Computed values

## interstitial O in amorphous InGaZnO4, at a site where it rests at charge 0 as a peroxide ion, with O bonded to Ga at 1.95 Å, Ga at 2.16 Å, and O bonded to Zn at 1.99 Å, Ga at 2.03 Å
HSE results
remark: a learned potential made the glass; not checked against measurements, and a related check on crystals missed; a single hole may be bound too weakly; one site in one model; includes a lasting rearrangement of the glass
effective correlation energy U_eff: -1.62 eV

## reaction SiH3CH3* → CH3* + SiH3* on Si-terminated PtSi(011) (axes b < a < c) precovered with 15.8 Si per nm², supercell area of 1.58 nm²
harmonic transition-state theory on rev-vdW-DF2 results
remark: this method missed its lab check on clean surfaces' barriers; the search may have missed a lower arrangement of the layer
200 °C forward rate constant, log10(k/s⁻¹): -7.1
300 °C forward rate constant, log10(k/s⁻¹): -3.8
400 °C forward rate constant, log10(k/s⁻¹): -1.5
log10 of the reactive sticking probability at 300 °C: -15.9

## Ga2O3 (gallium oxide) (space group C2/m), (010) slab, β-gallia-type structure, axes b < c < a, β = 104°, 13.7 Å slab, relaxed in the 1×1 cell, a cut that shares one atomic plane's atoms between the two sides, with Ga and O outermost on both sides, for the outermost O atom
r²SCAN results
remark: a lower structure may be missing; may depend on the slab's thickness; the clean faces are a reconstruction, which may need heat to form
outward relaxation relative to the bulk-terminated position: 0.15 Å
in-plane displacement from the bulk position: 0.64 Å
partial charge from Bader analysis: -1.23 e
nearest O–Ga separation: 1.797 Å

## rutile titanium dioxide (space group P4_2/mnm), substitutional magnesium on the titanium site, spin state with total moment 1 μB for defect charge -1 and 0 μB for defect charge -2
HSE results
remark: one charge is never the lowest (negative U); depends on the cell's size; such values missed their lab check
effective phonon frequency ħΩ for charge state -1 in the -1/-2 configuration coordinate diagram: 28 meV
ΔE_rel at q = -2, initial geometry q = -1: 1.52 eV
mean number of phonons emitted (Huang–Rhys factor) on relaxing in charge state -2 from the charge -1 geometry: 42
effective phonon frequency ħΩ for charge state -2 in the -1/-2 configuration coordinate diagram: 32 meV
emission FWHM at 0 K for electron capture in charge state -1: 0.55 eV

## amorphous In-Ga-Zn oxide (In:Ga:Zn = 2:3:1), O atom (bonded to 3 In and 1 Ga at 1.99 to 2.18 Å), defect-free, quenched sample 5
LAK on r2SCAN geometries results
remark: such values missed their lab check; a learned potential made the glass
¹⁷O C_Q: 0.81 MHz

## inverse spinel zinc orthostannate (space group P4_122), substitutional phosphorus on the tin site, chemical potentials referenced to the elemental phases
r2SCAN with HSE06 band edges results
remark: not checked against measurements
defect formation energy with E_F halfway between the VBM and CBM: -0.85 eV
ground-state defect charge for E_F − E_V = E_g/2: 1 e

## zinc-blende SiGe, substitutional osmium on the silicon site, chemically ordered alloy, defect charge 0
r²SCAN results
remark: such values missed their lab check; metastable, as the same atoms form a lower defect; one k-point can split like atoms by about 0.3 eV; the frozen core may make Si's shifts 10 to 20% too large
mean initial-state Si 2p binding energy shift of 12 atoms at 3.9 Å from the defect centre, relative to the pristine crystal: -0.05 eV

## sixth transition state in the aqueous cleavage of the Si-Si bond of SiF3-SiH3 (a cluster model of silicon) by NH2O⁻, 3 further explicit waters, etchant at 1 mol/L, associative path; at this point: H transfer
B3LYP-D4/C-PCM results
internuclear distance of the scissile Si–Si bond to the leaving group: 5.340 Å
absolute value of the imaginary frequency: 1038 cm-1

## bare MgO(100), ordered monolayer of the phosphonic acid C8H19O3P (R-PO(OH)2 → RPO3H* + H*, R = octyl, H* on a surface anion)
r2SCAN+rVV10 on rev-vdW-DF2 geometries results
remark: this kind of calculation missed its lab check; at one density or more, protons moved, so the layer isn't quite the equation's product; at one density or more, the molecules pull a cation off the surface, and may etch it
packing density with the lowest energy per molecule among 3.25, 3.79 and 4.55: 4.55 molecules/nm²

## diamond (carbon), magnesium–vacancy pair, spin state with total moment 1 μB for defect charge +1 and 0 μB for defect charge 0
r²SCAN results
remark: the spin is unsure; may be a broken-symmetry spin state; such barriers missed their lab check, and real ones can be far lower
classical hole-capture energy barrier from the crossing of the configuration-coordinate curves, initial charge 0: 0.00 eV
hole capture barrier from Marcus theory (initial charge state 0): 0.00 eV

## non-defective Zn–O bond near the interface of amorphous Al2O3 on the ZnO(11-20) surface, 0.1 Å into the ZnO from interface 1, total charge 0, reaction: Zn-O + H2 → Zn-H + H-O
HISS results
remark: one path at one site in one model; not checked against measurements
barrier height for the reverse reaction: 0.39 eV

## protolysis reaction HfF4(g) + CH3C(O)OH(g) → Hf(CH3C(O)O)F3(g) + HF(g)
ωB97M-V//ωB97X-D3(BJ) results
remark: this method missed its lab check on transition metals' reaction enthalpies
Δ_rH(298 K): -3.1 kJ mol⁻¹
Gibbs free energy change for the reaction at 100 °C and 1 bar: 1.0 kJ mol⁻¹
Gibbs free energy change for the reaction at 200 °C and 1 bar: 2.6 kJ mol⁻¹
Gibbs free energy change for the reaction at 300 °C and 1 bar: 4.2 kJ mol⁻¹
Gibbs free energy change for the reaction at 400 °C and 1 bar: 5.8 kJ mol⁻¹

## IrSi (iridium monosilicide) (space group Pnma), vacancy-mediated beryllium diffusion, substitutional on the Si site, paired with a Si vacancy, b < a < c setting
r²SCAN results
remark: not checked against measurements
solute–vacancy binding enthalpy at 0 K (positive when the pair is bound): 0.08 eV

## a Si dangling bond (backed by two O and one Si) near the interface of SiO2 on Si0.75Ge0.25(110) strained to Si, 1.4 Å into the amorphous SiO2 from interface 1, total charge 0, reaction: Si-Cl + H2O → Si-OH + HCl
HISS results
remark: one path at one site in one model; a higher saddle may be missing; not checked against measurements
transition-state energy relative to the isolated neutral passivated site and gas-phase H2O: 1.00 eV

## baddeleyite-type hafnium oxide, defect pair of substitutional tantalum on the hafnium site and substitutional calcium on the hafnium site, charge -2, spin 1/2, about C1 symmetry, nucleus: Ta with 7 O at 1.96 to 2.26 Å, part of the defect and with the most spin
HSE results
remark: transition-metal guests' couplings missed their lab check; much of the isotropic part may be the PAW potential's error; the PAW potential made test molecules' isotropic parts too large; the orbital term is left out, and may be large; the isotropic part lacks core polarization; in a test radical the isotropic part was over 25% off the all-electron value
¹⁸¹Ta hyperfine matrix eigenvalue with the smallest absolute value: -356 MHz
tantalum-181 hyperfine A-tensor principal value of intermediate magnitude: -414 MHz
principal ¹⁸¹Ta hyperfine coupling constant (largest in magnitude): -599 MHz

## H2 on Al/Sc-terminated Al3Sc(111) with 6.0 preadsorbed I atoms/nm², supercell area of 1.16 nm²
rev-vdW-DF2 results
remark: a rough estimate, and no saddle
penetration barrier through the adlayer, relative to the gas-phase molecule: 0.29 eV